Q: What does r2SCAN+U, quasi-harmonic to first order give for cubic Ac2FeAlO6 (Fm-3m)?
A: The orientation-averaged CLTE at 300 K calculated with r²SCAN+U is 11.1 10⁻⁶/K, the r²SCAN+U average coefficient of linear thermal expansion between 300 and 1000 K is 12.4 10⁻⁶/K, the r2SCAN+U Grüneisen parameter γ at 300 K is 2.30 and the r2SCAN+U thermal pressure coefficient at 300 K is 6.25 MPa/K.

Q: What does r2SCAN+U, quasi-harmonic to first order give for tetragonal MnU2O6 (P4_2/mnm)?
A: The orientation-averaged CLTE at 300 K calculated with r²SCAN+U is 4.9 10⁻⁶/K, the r²SCAN+U average coefficient of linear thermal expansion between 300 and 1000 K is 5.8 10⁻⁶/K and the r2SCAN+U Grüneisen parameter γ at 300 K is 0.79.

Task: estimate the r2SCAN+U, quasi-harmonic to first order result for triclinic BeMnAl2O6 (P-1).
Answer: orientation-averaged CLTE at 300 K calculated with r²SCAN+U 6.0 10⁻⁶/K, r²SCAN+U average coefficient of linear thermal expansion between 300 and 1000 K 8.2 10⁻⁶/K, r2SCAN+U Grüneisen parameter γ at 300 K 1.30 and r2SCAN+U thermal pressure coefficient at 300 K 3.94 MPa/K

Task: estimate the r2SCAN+U, quasi-harmonic to first order result for cubic NaNiBO3 (P2_13).
Answer: orientation-averaged CLTE at 300 K calculated with r²SCAN+U 19.1 10⁻⁶/K, r2SCAN+U Grüneisen parameter γ at 300 K 1.41 and r2SCAN+U thermal pressure coefficient at 300 K 3.63 MPa/K